Computed values

At the r2SCAN+rVV10 level, an arsenic atom occupying a sulfur lattice site in CuBSSe [I2$_{1}$2$_{1}$2$_{1}$, #24] (1/8 substitution) shows a computed largest energy gap near the Fermi level of 1.402 eV and a computed ε(lowest unoccupied) − ε(highest occupied) of 0.117 eV.
At the r2SCAN level, the (001) surface of TaNb2O6 [P42/mnm] (13.1 Å film) shows a surface energy γ of 1.35 J/m².
According to r2SCAN+SOC, a mercury atom occupying a gallium lattice site (12-fold site) in Ga$_{9}$Zn$_{2}$Ca$_{3}$ [C2/m, #12] (1/18 substitution) has a substitutional energy of -0.09 eV.
At the LDA level, a zinc atom occupying a cobalt lattice site in Co$_{2}$CsSe$_{2}$ [I4/mmm, #139] (25% Zn doping) shows a density of states N(E) averaged over approximately E$_{F}$ ± 0.4 eV of 0.876 states/eV per atom, a spin polarization P close to the Fermi level of -8.00 %, a cell spin magnetic moment of 3.075 μB and a maximum site-projected spin moment of 0.990 μB.
At the r2SCAN level, Cl substituting for F (site 2 of 5) in CsBC2F8 [P21/m] (1 in 16) shows a lattice parameter a of 6.046 Å, a unit cell dimension b of 7.435 Å, a unit cell dimension c of 8.281 Å, a mean nearest-neighbor distance d$_{NN}$ of the dopant site of 1.784 Å and a ΔV$_{atom}$/V$_{atom}$ of 4.657 %.
According to HSE06, Li substituting for Pd in L12 Pd3Sn [Pm-3m] (1 in 24) has a computed ε(lowest unoccupied) − ε(highest occupied) of 0.000 eV.
At the rigid-ion Morse (force field) level, CaSrGeO$_{4}$ [Cmcm, #63] shows a compression modulus of 144 GPa.
At the PBEsol level, Cu6TaVTe8 [P-4m2] shows a second-order elastic constant C$_{13}$ of 20.84 GPa, a second-order elastic constant C$_{33}$ of 65.99 GPa, a second-order elastic constant C$_{44}$ of 22.21 GPa and a ν$_{H}$ of 0.242.
At the PBEsol level, In$_{6}$Rh$_{4}$La [I$\bar{4}$2m, #121] shows a density of states N(E) averaged over approximately E$_{F}$ ± 0.4 eV of 0.573 states/eV per atom, a G$_{H}$ of 33.14 GPa, a VRH-averaged elastic modulus E of 90.19 GPa, a second-order elastic constant C$_{11}$ of 157.5 GPa, a second-order elastic constant C$_{12}$ of 81.39 GPa and a second-order elastic constant C$_{13}$ of 78.41 GPa.
At the PBEsol level, MgYAl4 [P-3m1] shows a volume of 19.1 Å^3/atom.
At the r2SCAN level, the neutral tin vacancy (5-fold site) in Sn$_{3}$Pd$_{4}$SrBa$_{2}$ [P$\bar{4}$m2, #115] (supercell size: 30 atoms, reference: pure elements) shows a formation enthalpy of 2.40 eV.
At the r2SCAN level, Pt$_{5}$Y$_{2}$Si$_{2}$ [P4/mmm, #123] shows a density of states N(E) averaged over approximately E$_{F}$ ± 0.4 eV of 0.370 states/eV per atom.